WOs2Ga (P4/mmm) by GGA-PBEsol → lowest optical phonon at the zone centre (negative if imaginary) 125.7 cm⁻¹
HfTa₃Nb₄ (I4/mmm) by PET-OMat-S (machine-learned potential) → volume 18.7 Å³ per atom
GdZn₂Ge₂ (I4/mmm), on the lattice of GdCu2Ge2 by GGA-PBEsol → density of states within about 0.2 eV of the Fermi level 0.424 states/eV per atom, spin polarisation near the Fermi level -21.97 %, largest spin moment on one atom 6.722 μB
Mn₂AgSnS₄ (I4̄) by MACE-MPA-0 (machine-learned potential) (remark: without LO-TO splitting) → highest zone-center phonon 265 cm⁻¹
CoCuAs (P4/nmm) by r²SCAN → formation energy -0.06 eV per atom
Sn6Pb5Si5 (P3m1) by GGA-PBEsol → formation energy 0.29 eV per atom
LuZrN₂ (P4/mmm) by GGA-PBEsol → elastic Debye temperature 589.8 K
FePTe4 (C2/m) by r²SCAN-L (remark: doubtful: it includes the strain energy of another functional's geometry) → formation energy 0.06 eV per atom
ordered TlBr₀.₈I₀.₂ (C2/m) by DD-PBE0 → computed band gap 3.16 eV
LuCr₂AlO₆ (R3) by WC (remark: doubtful: it includes the strain energy of another functional's geometry) → formation energy -2.79 eV per atom
V₃Sb₂ (R3̄m) by MACE-MPA-0 (machine-learned potential) → formation energy -0.13 eV per atom
Cd₄AgAl₃ (P4/mmm) by GGA-PBEsol → volume 18.8 Å³ per atom
SrPbMo₂O₈ (I4̄), -1.6% uniaxial strain along [001] by HSE → mean transverse strain 0.452 %
C (R-3m), +1.2% shear strain between [1-100] and [11-20] by rVV10 (remark: doubtful: the cell may not be fully relaxed) → energy relative to the unstrained cell 1.740 meV/atom, shear stress 5.114 GPa
BeCdHgSe3 (Cm) by TASK → electron effective mass 0.16 electron masses
Au3AsSeS2 (Cm) by r²SCAN+rVV10 → mean distance from the Au site to its 2 nearest neighbours 2.372 Å